First-principles data

r2SCAN+rVV10 run on hydroxylated α-Al2O3(0001), with 15.3 bridging OH per nm², Zn atom (bonded to 2 Cl, and to 2 O of the surface) of intact adsorbed ZnCl2, coverage 0.73 per nm² finished: length of the Zn–Cl bond = 2.19 Å, minimum Zn–O bond distance to the substrate = 2.06 Å, longest adsorbate–surface Zn–O bond = 2.10 Å, height along the surface normal, measured from the adsorbate-free slab's topmost heavy atom = 1.7 Å